Calculated properties

| Compound | Symmetry | System | Method | Remark | Result |
|---|---|---|---|---|---|
| AlBNSb | P3m1 | - | LDA | - | mean density of states in a window of roughly ±0.4 eV centred on E_F 0.118 states/eV per atom |
| RuIr3O8 | Immm | - | r2SCAN | - | mean density of states in a window of roughly ±0.4 eV centred on E_F 0.463 states/eV per atom |
| Zr6ZnBiSb | P-6 | - | optB88-vdW | doubtful: it includes the strain energy of another functional's geometry | alloy formation enthalpy from the P-62m parent compounds Zr6ZnSb2 and Zr6ZnBi2 0.252 meV per atom |
| copper(II) hexafluorozirconate | C2/m | - | HSE06 | doubtful | calculated band gap 4.43 eV |
| Ba2ZrTaO6 | Fm-3m | - | MACE-MPA-0 (machine-learned potential) | - | Voigt–Reuss–Hill shear modulus 75.04 GPa; E_Hill 192.5 GPa; C11 268.6 GPa; C12 86.73 GPa; C44 65.98 GPa; ν (Hill average) 0.282 |
| (100) distrontium cerate surface | Pbam | 12.1 Å film | HSE06 | - | E_vac − E_VBM 5.87 eV |
| (001) Sn3Se4 surface | C2/m | 18.6 Å film | vdW-DF2 | - | mean density of states in a window of roughly ±0.2 eV centred on E_F 0.446 states/eV per atom |
| Ag5RhCo6Al4 | Fmm2 | - | PBEsol | - | calculated band gap 0.00 eV |
| VGaF6 | P-1 | - | PBEsol | - | atomic volume 12.1 Å³ per atom |
| La2AuGe | - | thin film exposing the (110) face, about 10 Å thick (on the ordered crystal's own axes), with Lu for the outermost La | HSEsol | - | calculated band gap 0.00 eV |
| WMoS2Te2 | P2/m | sheet, 2 layers | rVV10 | - | E_vac − E_VBM 5.86 eV |
| VCu4Ru4 | I4/mmm | - | MACE-MPA-0 (machine-learned potential) | - | Voigt–Reuss–Hill shear modulus 65.26 GPa; E_Hill 176.7 GPa; C11 303.4 GPa; C12 131.1 GPa; C13 169.8 GPa; C33 259.9 GPa |